DFT results

At the RPBE//rev-vdW-DF2 level, the reaction Ni(cyclo[C(CHCH3)CHCHCHCH])(EtCp)* → Ni(EtCp)* + cyclo[C(CHCH3)CHCHCHCH]* on Al-terminated Ni2Al3(10-11) (remark: this method puts whole depositions too far uphill) shows a reaction energy (each species adsorbed separately) of -1.16 eV.
At the r²SCAN on r²SCAN+rVV10 geometries level, the reaction Mg-O + NH3 → Mg-NH2 + H-O of one molecule with one Mg-O bond in CaMgSi2O6 in the amorphous state (one representative 1.99 Å Mg–O bond, attacked Mg bonded to 5 O, leaving O bonded to 1 Si, 1 Mg and 1 Ca at 101° and 114° to the bond) (remark: the same calculation in r2SCAN+rVV10 missed its lab check on reaction energies; a learned potential made the glass; other bonds change too; the search is unsure in glasses with a metal; the product is barely a minimum) shows a reaction energy (from the free gas and the empty glass, negative if favourable) of 2.11 eV.
At the RPBE//r²SCAN+rVV10 level, the ligand transfer F* + CCl4 → Cl* + CFCl3, which hands Cl to a top La atom (originally bonded to 9 F) on LaF3 (0001) surface (cell area 1.33 nm²) (remark: not checked against measurements; other bonds change too) shows a reaction energy (from the separated reactants to the separated products) of -0.16 eV, a reaction energy (from the separated reactants to the adsorbed products, before desorption) of 0.10 eV and a desorption energy of the gaseous product of -0.26 eV.
At the optB88-vdW//rev-vdW-DF2 level, SiH2I2* → SiHI2* + H* on a CoSi(100) slab (Co/Si-terminated) with a preadsorbed EtCp coverage of 1.9 nm⁻² (A = 1.56 nm²) (remark: not checked against measurements; it may split as it lands) shows a reaction energy (each species adsorbed separately) of -0.07 eV.
At the RPBE//rev-vdW-DF2 level, the reaction Ni(Me-amd)2* + O* → Ni(CH3NC(CH3)NCH2)(Me-amd)* + OH* on Ni(111) (Me-amd: N,N'-dimethylacetamidinate) (remark: this method puts whole depositions too far uphill) shows a reaction energy (each species adsorbed separately) of 0.13 eV.
At the ωB97M-V//r²SCAN+rVV10 level, the reaction O-H* + O-AlBr2* → (O)2AlBr* + HBr (later ligand exchange; following O-H* + AlBr3 → O-AlBr2* + HBr; the grafted Al is bonded to one O and one OH of the surface) on amorphous SiO2 with a surface OH concentration of 4.1 per nm² (surface supercell of 1.45 nm²) (remark: not checked against measurements; one patch of a glass that a learned potential made; other bonds change too) shows a reaction energy (to the separated products) of 1.77 eV, a reaction energy (to the adsorbed products, before desorption) of 1.05 eV and a desorption energy of the gaseous product of 0.72 eV.
At the r²SCAN+rVV10//rev-vdW-DF2 level, *CH2CH + *O → *C2H2 + *OH on Ir(100) (remark: not checked against measurements) shows a reaction energy (each species adsorbed separately) of -0.84 eV.
According to r²SCAN+rVV10//rev-vdW-DF2, the reaction MoO2(acac)2* + O* → MoO2(CH3C(O)CHC(CH2)O)(acac)* + OH* on Mo(321) (acac: acetylacetonate) (remark: this method puts whole depositions too far uphill) has a reaction energy (each species adsorbed separately) of -0.85 eV.
At the r²SCAN+rVV10 level, the etch step (*N)(*O)2Si(NH2) + HF(g) → (*N)(*O)SiF(NH2) + *OH (HF breaking the Si-O back bond) on a-Si2N2O (1.7 NH2 nm⁻², 3.4 OH nm⁻², 3.4 NH nm⁻²) (1.18 nm² slab cell, reaction at the Si with starting bonds of 1.63 and 1.64 Å to O and 1.71 and 1.72 Å to N, of which the 1.63 Å one is cleaved) (remark: not checked against measurements; its edge-sharing tetrahedra may be unusually reactive; one patch of a glass that a learned potential made; one site of one small amorphous model; the surface is metastable, as it has a lower form) shows a reaction energy (from the separated reactants to the product) of -0.36 eV.
According to RPBE//r²SCAN+rVV10, the reaction Cl* + H* → HCl(g) (recombinative desorption) at two top atoms that face each other across a trough (Al-Cl and Sb-H) on otherwise clean AlSb(110) (1.61 nm² cell) (remark: not checked against measurements) has a reaction energy (to the separated products) of 0.86 eV.
According to optB88-vdW//rev-vdW-DF2, the MoSi2(110) surface step SiH2Br2(a) → SiHBr2(a) + H(a) (tetragonal phase, Mo/Si-terminated) (remark: not checked against measurements) has a reaction energy (each species adsorbed separately) of -0.09 eV.
At the rev-vdW-DF2 level, the splitting of surface-bound SiH2Cl2 into adsorbed SiHCl2 and one hydrogen adatom on the silicon-terminated (10-12) face of TaSi2 precovered with 6.5 iodine atoms per square nanometer (A = 1.53 nm²) (remark: not checked against measurements; the surface itself rearranges; an adsorbed state may be short-lived; it may split as it lands; the layer rearranges into a higher form than its reference, and a lower one may exist; the search may have missed a lower arrangement of the layer) shows a reaction energy (each species adsorbed separately) of 0.74 eV.
At the rev-vdW-DF2 on r²SCAN+rVV10 geometries level, the reaction Al-O + HF → Al-F + H-O of one molecule with one Al-O bond in LaAlO3 in the amorphous state (at one 1.76 Å bond selected for low product energy, attacked Al coordinated by 4 O, leaving O by 2 Al and 1 La, its other bonds at 95° and 121° to the breaking bond) (remark: the same calculation in r2SCAN+rVV10 missed its lab check on reaction energies; a learned potential made the glass; other bonds change too; the search is unsure in glasses with a metal; the molecule falls apart with no barrier; the attacked bond doesn't fully break) shows a reaction energy (from the free gas and the empty glass, negative if favourable) of -1.78 eV.
At the RPBE//rev-vdW-DF2 level, the reaction TiCp2(NH)* + H* → TiCp(NH)* + CpH* on N/Ti-terminated TiN(100) (remark: this method puts whole depositions too far uphill) shows a reaction energy (each species adsorbed separately) of 0.00 eV.
According to HSE06-D3(BJ)//r²SCAN+rVV10, the reaction O-H* + (O)2Ta(NMe2)3* → (O)3Ta(NMe2)2* + HNMe2 (later ligand exchange; following O-H* + Ta(NMe2)5 → O-Ta(NMe2)4* + HNMe2 and then O-H* + O-Ta(NMe2)4* → (O)2Ta(NMe2)3* + HNMe2; the grafted Ta is bonded to two O and one OH of the surface) on hydroxylated α-Al2O3(0001) surface with 15.3 nm⁻² of bridging OH (simulation cell of area 1.37 nm²) (remark: not checked against measurements) has a reaction energy (to the separated products) of 1.94 eV, a reaction energy (to the separated products, at the best site found) of -0.22 eV, a reaction energy (to the adsorbed products, before desorption) of 0.43 eV and a desorption energy of the gaseous product of 1.52 eV.
According to rev-vdW-DF2//r²SCAN+rVV10, the reaction O-H* + MgCp2 → O-Mg(C5H5)* + CpH (first ligand exchange) on monoclinic ZrO2(-111) hydroxylated to 4.5 bridging OH/nm² (simulation cell of area 1.33 nm²) (remark: not checked against measurements) has a reaction energy (from the separated reactants to the separated products) of -0.60 eV, a reaction energy (from the separated reactants to the separated products, at the best site found) of -1.27 eV, a reaction energy (from the separated reactants to the adsorbed products, before desorption) of -1.32 eV and a desorption energy of the gaseous product of 0.71 eV.